Simulation summary

Compound & System & Theory & Remark & Result \\
\hline
α-cristobalite SiO$_{2}$(101) surface with 4.9 single silanol groups per nm² & band of the bend of OH bonded to Si (mixed with the Si-O stretch of OH bonded to Si; the lower in wavenumber of 2 such; one mode per cell) at the reacting site after the step O-Hf(C5H5)(OH)2* + H2O → O-Hf(OH)3* + CpH (earlier: HfCp(NMe2)3 binds at O-H and loses NMe2 as HNMe2, then H2O replaces the grafted group's NMe2 with OH, releasing HNMe2 (twice)), slab model with a cell area of 1.6 nm² & r²SCAN+rVV10 & not checked against measurements; the product may have lower forms & infrared intensity (per cell, field normal to the surface) 14 km/mol \\
SiH$_{3}$N(CH$_{3}$)$_{2}$ + CF$_{3}$ → SiH$_{2}$N(CH$_{3}$)$_{2}$ + CHF$_{3}$ (abstraction, gas phase) & - & ωB97X-D3(BJ) & - & C-H distance (new bond in the second product) 1.10 Å; C-H Mayer bond order (new bond in the second product) 0.99; Hirshfeld charge on the C in the second product 0.21 e \\
pristine titanium (0001) substrate & O atom (in CH3O; bonded to C, and to 3 Ti of the surface) of reacted MeOH (split into CH3O (on Ti) and H (on Ti)), θ = 0.84 nm⁻² & PBEsol ΔSCF on r²SCAN+rVV10 geometries & its lab check passed, but had no case like this; other products may be lower & core-level O 1s binding energy (from the Fermi level, calibrated to one measured line) 532.54 eV \\
amorphous Ga-Zn oxide (Ga:Zn = 1:2) & Zn atom (bonded to 4 O; 2.53 Å from the defect) at interstitial H (charge +1; as a hydroxyl; nearest metals Ga at 2.4 Å, Zn at 2.4 Å, Zn at 2.5 Å, Zn at 2.9 Å and Zn at 3.0 Å) & r²SCAN & not checked against measurements; a learned potential made the glass; includes a lasting rearrangement of the glass; without the cell's charged background, about 0.2 eV higher per unit of positive charge; with the core hole its sign may differ & initial-state Zn 1s binding-energy shift (relative to its element's mean in the defect-free film) -0.28 eV; initial-state Zn 1s binding-energy shift (relative to the same atom without the defect) 0.28 eV \\